DFT results

| Formula | Symmetry | Functional | Result |
|---|---|---|---|
| Pd5CdSb | P4/mmm, no. 123 | r2SCAN meta-GGA | formation energy from the elements -0.40 eV per atom |
| δ-SrSiO3 | - | HSE06 hybrid DFT | calculated band-gap energy 6.19 eV |
| Hf3P | P42/n | r2SCAN meta-GGA | cell volume per atom 18.9 Å³ per atom |
| RbSnH | P21/m, no. 11 | r2SCAN+rVV10 | cell volume per atom 29.7 Å³ per atom |
| Sc3AsTe3 | P21/m, no. 11 | r2SCAN meta-GGA | modulus of rigidity (G) 31 GPa; Young's modulus 76 GPa |
| Ti3SnO8 | P2 | G0W0 from r2SCAN (with r2SCAN's spin-orbit coupling added) | calculated smallest direct gap from G0W0 with spin-orbit coupling 4.37 eV; calculated energy of the minimum direct gap above Eg in G₀W₀ with SO coupling 0.20 eV |
| Mn4GaAl5 | C2/m | r2SCAN meta-GGA | energy width of the hyperbolic regime 0.00 eV; C* 4; color coordinate L* 76.2; red–green coordinate a* 2; CIELAB b* 4; smallest principal plasma frequency ħω_p 2.87 eV |
| Ba2YInTe5 | Cmc21, no. 36 | r2SCAN meta-GGA | modulus of rigidity (G) 17 GPa; Young's modulus 42 GPa |